rhombohedral lithium metaniobate [R3c, no. 161] by vdW-DF2 => elastic stiffness constant C$_{33}$ 210 GPa, elastic stiffness constant C$_{44}$ 51.4 GPa, elastic stiffness constant C$_{66}$ 62.1 GPa; vs measured: C33 = 245 GPa (single crystal), C44 = 60 GPa (trigonal, 298 K), C66 = 75 GPa (single crystal, from (c11-c12)/2)
zincblende aluminum monophosphide [F$\bar{4}$3m, no. 216] by HSE06+D3 => elastic stiffness constant C$_{33}$ 143 GPa, elastic stiffness constant C$_{44}$ 67.4 GPa, elastic stiffness constant C$_{66}$ 67.4 GPa
alpha-germanium by PBE+D3 => elastic stiffness constant C$_{33}$ 110 GPa, elastic stiffness constant C$_{44}$ 59.4 GPa, elastic stiffness constant C$_{66}$ 59.4 GPa; vs measured: C44 = 67.1 GPa (diamond structure)
rocksalt silver monobromide [Fm$\bar{3}$m, no. 225] by PBE+D3 => elastic stiffness constant C$_{33}$ 73.2 GPa, elastic stiffness constant C$_{44}$ 6.4 GPa, elastic stiffness constant C$_{66}$ 6.4 GPa; vs measured: C44 = 7.2 GPa (rock-salt, single crystal, 300 K)
α-aluminum(III) oxide by optB88-vdW => elastic stiffness constant C$_{33}$ 466 GPa, elastic stiffness constant C$_{44}$ 138 GPa, elastic stiffness constant C$_{66}$ 157 GPa; vs measured: C33 = 499.11 GPa (trigonal, single crystal, 300 K), C44 = 147.2 GPa (sapphire, single crystal), C66 = 168 GPa (corundum, single crystal, adiabatic)
zinc-blende CdS [F-43m] by DFT-PBEsol => elastic stiffness constant C$_{33}$ 74.4 GPa, elastic stiffness constant C$_{44}$ 26.3 GPa, elastic stiffness constant C$_{66}$ 26.3 GPa
NbIr [P4/mmm] by DFT-r2SCAN => elastic stiffness constant C$_{33}$ 472 GPa, elastic stiffness constant C$_{44}$ 135 GPa, elastic stiffness constant C$_{66}$ 49.2 GPa
L12 ZrRh$_3$ by r2SCAN+D3 => elastic stiffness constant C$_{33}$ 358 GPa, elastic stiffness constant C$_{44}$ 159 GPa, elastic stiffness constant C$_{66}$ 159 GPa
smithsonite (zinc(II) carbonate) [R$\bar{3}$c, no. 167] by DFT-r2SCAN => elastic stiffness constant C$_{33}$ 165 GPa, elastic stiffness constant C$_{44}$ 45.1 GPa, elastic stiffness constant C$_{66}$ 74.0 GPa
cubic zirconium(III) nitride by rVV10 => elastic stiffness constant C$_{33}$ 506 GPa, elastic stiffness constant C$_{44}$ 111 GPa, elastic stiffness constant C$_{66}$ 111 GPa; vs measured: C44 = 138 GPa (rock salt)
zincblende zinc monoselenide [F$\bar{4}$3m, no. 216] by rev-vdW-DF2 => elastic stiffness constant C$_{33}$ 81.9 GPa, elastic stiffness constant C$_{44}$ 37.6 GPa, elastic stiffness constant C$_{66}$ 37.6 GPa; vs measured: C44 = 39.84 GPa (cubic, single crystal, 300 K, ultrasonic)
cubic potassium metaniobate by HSEsol => elastic stiffness constant C$_{33}$ 463 GPa, elastic stiffness constant C$_{44}$ 106 GPa, elastic stiffness constant C$_{66}$ 106 GPa; vs measured: C44 = 90 GPa (cubic, high-temperature cubic phase)